First-principles data

Formula; Symmetry; Functional; Remark; Formation enthalpy [eV atom⁻¹]
Sc4HfCd5; P4/mmm, No. 123; MACE-MPA-0 (machine-learned potential); -; -0.22
Pb2SiS4; Ama2; DFT-LDA; doubtful: it includes the strain energy of another functional's geometry; -0.67
Si5CSn4; R3m; r2SCAN meta-GGA; -; 0.38
LiAgHgSnS3Te; Cm, No. 8; PET-OMat-S (machine-learned potential); -; -0.41
Pt4Co4Ga; I4/mmm, No. 139; HSE06 hybrid DFT; -; -0.43
ZnZrF6; R-3, No. 148; DFT (PBEsol); -; -3.21
Mg2AgCl5; Cmcm, No. 63; r2SCAN meta-GGA; -; -1.71
Pb3GeO5; P-43m, No. 215; DFT (PBEsol); -; -1.29
Sn3Se4; C2/m, No. 12; r2SCAN meta-GGA; -; -0.38
Ru4Co2PdNi; Amm2, No. 38; N12; doubtful: it includes the strain energy of another functional's geometry; 0.18
Cu3Ni2AgIn2; R3m, No. 160; SevenNet-0 (machine-learned potential); -; 0.07
Mg2GaSbN4; Pmc21, No. 26; PET-MAD-S 1.6 (machine-learned potential); -; -0.52
Ag2AuCu5; Imma, No. 74; MACE-MPA-0 (machine-learned potential); -; 0.05
B3Al5Sb7As; R3m; PET-MAD-S 1.6+D3(BJ) (machine-learned potential); -; 0.10
Rh4Co6NiRu; P-1; HSE06 hybrid DFT; doubtful: it includes the strain energy of another functional's geometry; -0.08
Mg4La4Li3CdIn4; P-43m; GAM; -; -0.21
TaPd; P4/nmm; DFT (PBEsol); -; -0.37
HfSnS2Te2; Imma, No. 74; DFT (PBEsol); -; -0.63
SrMnIn3; Pm-3m; HSE06 hybrid DFT; -; -0.13
CrTa2CN2; I4/mmm, No. 139; PET-OMat-S (machine-learned potential); -; -0.64
Ti2Ir2Co2ZnAl; P-4m2, No. 115; DFT (PBEsol); -; -0.68
Cr2Ru; Fd-3m, No. 227; r2SCAN meta-GGA; -; 0.22
Co4AgPd; P4/mmm, No. 123; mBEEF; -; 0.08
InAl3STe5; Cm, No. 8; r2SCAN meta-GGA; doubtful: it includes the strain energy of another functional's geometry; -0.57